{"formula": "gas-phase dissociative electron attachment e⁻ + BMe(OH)2 → B(OH)2⁻ + CH3", "xc": "PBE0-D3(BJ)//ωB97X-D3(BJ)", "remark": "not checked against measurements", "thermochemical threshold energy at 0 K [eV]": 4.04}
{"formula": "(2×1)-reconstructed Si(001) slab with the remaining surface sites capped by Cl atoms", "case": "reaction H2O(g) → OH* + H* (dissociative adsorption) at the two atoms of one dimer (bare Si and bare Si), calculated in a cell of 2.36 square nanometers", "xc": "r2SCAN+rVV10", "O-Si distance at the transition state (a bond that the reaction forms) [Å]": 1.79, "H-Si distance at the transition state (a bond that the reaction forms) [Å]": 1.89, "O-H distance at the transition state (a bond that the reaction breaks) [Å]": 1.24, "lower bound on the transition state's imaginary frequency [cm-1]": 1298}
{"formula": "Si dangling bond (backed by three O) with added F near the interface of SiO2 on Si(001) (model 4)", "case": "3.3 Å deep in a-SiO2, measured from interface 1", "xc": "hybrid DFT (HSE06)", "remark": "one site in one model; the site was built around H, so may be tight; a lower structure may be missing; not checked against measurements", "binding energy (positive if bound) relative to interstitial F 6.4 Å into the amorphous SiO2 (Fermi level at the CBM of Si) [eV]": 3.70}
{"formula": "bare (110) surface of rutile SnO2", "case": "O atom (in ClMoO2; bonded to Mo, and to Sn of the surface) of the adsorbed product of the step MoO2Cl2 → MoO2Cl* + Cl*, areal coverage of 0.78 per square nanometer", "xc": "PBEsol ΔSCF on r2SCAN+rVV10 geometries", "remark": "its lab check passed, but had no case like this; the product may have lower forms; less sure, as electrons probably drifted into a level that the hole pulls down", "core-level O 1s binding energy (from the vacuum level of the adsorbate-free surface, calibrated to one measured line) [eV]": 537.09, "core-level O 1s binding-energy shift (relative to the substrate's own line) [eV]": 0.26}
{"formula": "β-N4Si3", "case": "Fe interstitial (Fe_{i}), charge -2, spin 1, about Cs symmetry, nucleus: Si with 4 N at 1.71 to 1.79 Å and 1 Fe at 2.35 Å, 2.35 Å from the atom with the most spin", "xc": "hybrid DFT (HSE06)", "net spin on the atom (in its Voronoi cell) [electrons]": -0.016, "net s spin on the atom (in its PAW sphere) [electrons]": -0.001, "net p spin on the atom (in its PAW sphere) [electrons]": -0.005, "net d spin on the atom (in its PAW sphere) [electrons]": -0.004}
{"formula": "amorphous SiO2 with 4.1 Si-CH3 per nm²", "case": "reaction RuO4 → RuO4 (which only trades O with the surface, and is left with no bond to it), 1.45 nm² cell", "xc": "r2SCAN+rVV10", "remark": "one patch of a glass that a learned potential made; the saddle may be that of another motion; the slab may have a lower form", "Ru-O distance at the transition state (a bond that the reaction forms) [Å]": 1.93, "O-Si distance at the transition state (a bond that the reaction forms) [Å]": 1.64, "Ru-O distance at the transition state (a bond that the reaction breaks) [Å]": 1.92, "O-Si distance at the transition state (a bond that the reaction breaks) [Å]": 2.72, "lower bound on the transition state's imaginary frequency [cm-1]": 43}
{"formula": "amorphous multicomponent oxide with In, Ga and Zn cations in a mole ratio of 5:1:6", "case": "Zn atom (bonded to 4 O and 1 H; to 4 O without the defect; 1.91 Å from the defect) at interstitial H (charge -1; as H on metal; nearest metals In at 1.9 Å, Zn at 1.9 Å, Zn at 3.0 Å, In at 3.1 Å and In at 3.3 Å)", "xc": "LAK on r2SCAN geometries", "remark": "such values missed their lab check; a learned potential made the glass; usually not the lowest form at this charge", "quadrupole coupling C_Q of ⁶⁷Zn [MHz]": -17.7}
{"formula": "monoclinic (P21/c) HfO2 with Eu on 6.25% of the cation sites and compensating vacancies on 1.56% of the O sites", "case": "stress-free, one quasi-random Hf30Eu2O63 cell", "xc": "DFT-PBEsol", "remark": "not checked against measurements", "shortest edge of the pseudocubic cell [Å]": 5.140, "middle edge of the pseudocubic cell [Å]": 5.189, "longest edge of the pseudocubic cell [Å]": 5.305}
{"formula": "amorphous multicomponent oxide with In, Ga and Zn cations in a mole ratio of 4:2:3", "case": "In atom (bonded to 6 O; 2.70 Å from the defect) at interstitial H (charge +1; as a hydroxyl; nearest metals Zn at 2.4 Å, In at 2.4 Å, In at 2.7 Å, In at 2.8 Å and In at 3.0 Å)", "xc": "HSE06 on r2SCAN geometries", "remark": "such values missed their lab check, which had only other elements; a learned potential made the glass; the sign means little, as η is near 1", "quadrupole coupling C_Q of ¹¹⁵In [MHz]": -208}
{"formula": "amorphous indium zinc oxide (In:Zn = 1:1 in atomic ratio) with interstitial hydrogen", "case": "28 sampled electron trap sites, EF at the CBM", "xc": "HISS", "remark": "a learned potential made the glass", "share of sites whose stable charge is +1 [%]": 96, "share of sites whose stable charge is -1 [%]": 4}
{"formula": "the reaction CHCHCHCHCCHC* → CCHCHCHCCHC* + H* on Ni(111)", "xc": "harmonic transition-state theory on optB88-vdW//rev-vdW-DF2", "remark": "the same calculation in rev-vdW-DF2 missed its lab check on barriers", "log10 of the forward rate constant in s⁻¹ (200 °C)": 8.6, "log10 of the forward rate constant in s⁻¹ (300 °C)": 9.5, "log10 of the forward rate constant in s⁻¹ (400 °C)": 10.1, "log10 of the backward rate constant in s⁻¹ (300 °C, per site at unit coverages)": 8.0}
{"formula": "a-HfO2 slab with 6.7 surface OH per nm²", "case": "reaction [C2H5O]* + Ru(EtCp)2 → EtCp* + [C2H5O]Ru(EtCp) (Ru(EtCp)2 = bis(ethylcyclopentadienyl)ruthenium) at a full inhibitor layer of ethanol (bound by EtOH + OH* → C2H5O* + H2O; 5.9 per nm²), less one molecule per cell,, in-plane cell area 1.19 nm², pressure of the gas 10 Pa", "xc": "transition-state theory on r2SCAN+rVV10", "remark": "not checked against measurements; from a constrained structure, not a true saddle; one patch of a glass that a learned potential made; the final products' energy is unknown; with estimated vibrations", "log10 of the net rate per site in s⁻¹, ignoring competing reactions (150 °C)": -56.8, "log10 of the net rate per site in s⁻¹, ignoring competing reactions (250 °C)": -46.3, "log10 of the net rate per site in s⁻¹, ignoring competing reactions (350 °C)": -39.2}
{"formula": "free pair of neutral copper and hafnium atoms", "case": "lowest-energy electronic solution found, vs. two non-interacting atoms", "xc": "scalar-relativistic PBE0", "remark": "not checked against measurements", "interaction energy (0.8 Å apart) [eV]": 402.6, "interaction energy (0.9 Å apart) [eV]": 235.0}
{"formula": "dissociation of adsorbed H2 into 2 adsorbed H atoms on Mo(321)", "xc": "r2SCAN+rVV10//rev-vdW-DF2", "remark": "not checked against measurements", "reaction energy (each species adsorbed separately) [eV]": -1.22}
{"formula": "LiPd", "sg": "P-6m2, hexagonal", "xc": "RPBE + Boltzmann transport", "remark": "the same calculation in r2SCAN missed its lab check", "phonon-limited resistivity at 673 K (along a) [μΩ cm]": 6.04, "phonon-limited resistivity at 673 K (along c) [μΩ cm]": 22.1, "phonon-limited resistivity at 673 K (averaged over directions) [μΩ cm]": 7.97}
{"formula": "N2 adsorbed on Ru(0001) precovered with 1.3 PhEt per nm²", "case": "1.59 nm² cell, PhEt: ethylbenzene", "xc": "rev-vdW-DF2", "shortest bond from adsorbate N to surface Ru [Å]": 1.95, "N-N bond length within the adsorbate [Å]": 1.13}